Simulation summary

- B2 AlRu, +1.2% biaxial strain in the (001) plane: DFT (PBEsol) electronic density of states near the Fermi level (within about 0.2 eV) 0.783 states/eV per atom, average band velocity magnitude at E_F 5.610 10⁵ m/s, E_strained − E_unstrained 3.999 meV per atom, average in-plane stress (tensile positive) 4.072 GPa
- N4Ta3W3 (P4mm, No. 99), +2.25% uniaxial strain along [001]: optB88-vdW electronic density of states near the Fermi level (within about 0.2 eV) 0.278 states/eV per atom, longitudinal stress in uniaxial tension (+) or compression (−) 8.709 GPa
- Ir2P (Fm-3m): PBE+SOC electronic density of states near the Fermi level (within about 0.2 eV) 0.345 states/eV per atom, average band velocity magnitude at E_F 8.429 10⁵ m/s
- BiPPbSn (R3m, No. 160): DFT (PBEsol) electronic density of states near the Fermi level (within about 0.2 eV) 0.410 states/eV per atom, average band velocity magnitude at E_F 7.049 10⁵ m/s